Calculated properties

- InB5P6 (Cm): r2SCAN meta-GGA ρ$_{calc}$ 3.570 g cm⁻³, average nearest-neighbor distance 2.007 Å, cell length a 17.73 Å, lattice parameter b 3.331 Å, cell parameter along the c axis 5.908 Å, conventional-cell β 109.0 deg
- Ge7 Si5 Sn2 (Imm2, No. 44), Imm2 configuration, 48% heteroatomic pairs: r2SCAN meta-GGA ρ$_{calc}$ 4.537 g cm⁻³, average nearest-neighbor distance 2.429 Å, cell length a 4.030 Å, lattice parameter b 28.21 Å, cell parameter along the c axis 5.708 Å